Simulation summary

Compound; Case; Method; Remark; Result
isolated Zr⁰–Sb⁰ atom pair; lowest electronic state found, head-on collision, by centre-of-mass energy; scalar-relativistic Hartree-Fock; not checked against measurements; "distance of closest approach (at 1 eV) 2.311 Å; distance of closest approach (at 3 eV) 2.125 Å; distance of closest approach (at 10 eV) 1.850 Å; distance of closest approach (at 30 eV) 1.567 Å; distance of closest approach (at 100 eV) 1.239 Å; distance of closest approach (at 300 eV) 0.955 Å"
isolated F⁰–Cs⁰ atom pair; lowest electronic state found, head-on collision, by centre-of-mass energy; scalar-relativistic ωB97M-V; not checked against measurements; "distance of closest approach (at 1000 eV) 0.493 Å; distance of closest approach (at 3000 eV) 0.3253 Å"
an isolated pair of neutral P and Os atoms; lowest electronic state found, head-on collision, by centre-of-mass energy; scalar-relativistic Hartree-Fock; "not checked against measurements; lacks spin-orbit coupling, which matters here"; "distance of closest approach (at 1 eV) 1.845 Å; distance of closest approach (at 3 eV) 1.728 Å; distance of closest approach (at 10 eV) 1.526 Å; distance of closest approach (at 30 eV) 1.313 Å; distance of closest approach (at 100 eV) 1.049 Å; distance of closest approach (at 300 eV) 0.814 Å"
isolated V⁰–Cu⁰ atom pair; lowest electronic state found, head-on collision, by centre-of-mass energy; scalar-relativistic LDA; not checked against measurements; "distance of closest approach (at 1000 eV) 0.517 Å; distance of closest approach (at 3000 eV) 0.3589 Å"
isolated S⁰–Pb⁰ atom pair; lowest electronic state found, head-on collision, by centre-of-mass energy; scalar-relativistic LDA; not checked against measurements; "distance of closest approach (at 300 eV) 0.851 Å; distance of closest approach (at 1000 eV) 0.613 Å; distance of closest approach (at 3000 eV) 0.4274 Å"
isolated H⁰–Xe⁰ atom pair; lowest electronic state found, head-on collision, by centre-of-mass energy; scalar-relativistic ωB97M-V; not checked against measurements; "distance of closest approach (at 1 eV) 1.859 Å; distance of closest approach (at 3 eV) 1.472 Å; distance of closest approach (at 10 eV) 1.118 Å; distance of closest approach (at 30 eV) 0.839 Å; distance of closest approach (at 100 eV) 0.568 Å; distance of closest approach (at 300 eV) 0.3684 Å"
isolated F⁰–La⁰ atom pair; lowest electronic state found, head-on collision, by centre-of-mass energy; scalar-relativistic LDA; "not checked against measurements; the basis may hold a barely bound electron too tightly"; distance of closest approach (at 3000 eV) 0.3262 Å
isolated Cl⁰–Mn⁰ atom pair; lowest electronic state found, head-on collision, by centre-of-mass energy; scalar-relativistic r2SCAN; not checked against measurements; "distance of closest approach (at 1000 eV) 0.4727 Å; distance of closest approach (at 3000 eV) 0.3149 Å"
isolated Ne⁰–V⁰ atom pair; lowest electronic state found, head-on collision, by centre-of-mass energy; scalar-relativistic LDA; not checked against measurements; "distance of closest approach (at 1 eV) 1.742 Å; distance of closest approach (at 3 eV) 1.555 Å; distance of closest approach (at 10 eV) 1.321 Å; distance of closest approach (at 30 eV) 1.088 Å; distance of closest approach (at 100 eV) 0.804 Å; distance of closest approach (at 300 eV) 0.585 Å"
isolated Zr⁰–Hg⁰ atom pair; lowest electronic state found, head-on collision, by centre-of-mass energy; scalar-relativistic PBE0; not checked against measurements; "distance of closest approach (at 1000 eV) 0.732 Å; distance of closest approach (at 3000 eV) 0.532 Å"
an isolated pair of neutral Be and Hf atoms; lowest electronic state found, head-on collision, by centre-of-mass energy; scalar-relativistic CCSD(T); "not checked against measurements; lacks spin-orbit coupling, which matters here"; "distance of closest approach (at 1 eV) 1.939 Å; distance of closest approach (at 3 eV) 1.685 Å; distance of closest approach (at 10 eV) 1.311 Å; distance of closest approach (at 30 eV) 1.047 Å; distance of closest approach (at 100 eV) 0.792 Å"
isolated Li⁰–Mo⁰ atom pair; lowest electronic state found, head-on collision, by centre-of-mass energy; scalar-relativistic MP2; "not checked against measurements; less sure, as one determinant describes the pair poorly"; "distance of closest approach (at 1 eV) 1.905 Å; distance of closest approach (at 3 eV) 1.649 Å"
an isolated pair of neutral Xe and Hg atoms; lowest electronic state found, head-on collision, by centre-of-mass energy; scalar-relativistic PBE0; not checked against measurements; "distance of closest approach (at 1000 eV) 0.784 Å; distance of closest approach (at 3000 eV) 0.575 Å"
isolated Fe⁰–Sr⁰ atom pair; lowest electronic state found, head-on collision, by centre-of-mass energy; scalar-relativistic MP2; "not checked against measurements; less sure, as one determinant describes the pair poorly"; "distance of closest approach (at 300 eV) 0.799 Å; distance of closest approach (at 1000 eV) 0.582 Å"
isolated N⁰–Tl⁰ atom pair; lowest electronic state found, head-on collision, by centre-of-mass energy; scalar-relativistic CCSD(T); not checked against measurements; "distance of closest approach (at 300 eV) 0.693 Å; distance of closest approach (at 1000 eV) 0.4834 Å; distance of closest approach (at 3000 eV) 0.3229 Å"
an isolated pair of neutral N and In atoms; lowest electronic state found, head-on collision, by centre-of-mass energy; scalar-relativistic ωB97M-V; not checked against measurements; "distance of closest approach (at 1000 eV) 0.4443 Å; distance of closest approach (at 3000 eV) 0.2852 Å"